First-principles data

VB2 (P63/mmc, No. 194) by AM05 → density of states within about 0.4 eV of the Fermi energy 0.225 states/eV per atom